Simulation summary

| Crystal | Symmetry | Functional | ΔH_mix relative to Ti2VSe6 (C2/m) and Zr2VSe6 (C2/m) [meV per atom] | Poisson's ratio (Voigt–Reuss–Hill average) |
|---|---|---|---|---|
| ZrTiVSe6 | Cm | rVV10 | 7.031 | 0.356 |